DFT results

When Pb₃Mg₂Se₅ (lead magnesium selenide) [R-3m] is calculated with MACE-MPA-0 (machine-learned potential), the compression modulus is 50 GPa. When Ga4NP3 [P3m1] (-1% uniaxial strain along [1-100]) is calculated with r²SCAN, the R(589 nm) is 27.41 %, the n at 589 nm is 3.188, the imaginary part of the refractive index at 589 nm is 0.173, the n at 193 nm is 1.871 and the imaginary part of the refractive index at 193 nm is 2.783. We ran rev-vdW-DF2 on ordered Ge₂ZnO₂Br₁.₅Cl₀.₅ [P1] (pressurized to 2 GPa) and found that its cell volume per atom is 17.6 A^3/atom. We ran PBEsol on Mg6SnAl [P4/mmm] and found that its cell volume per atom is 21.3 A^3/atom.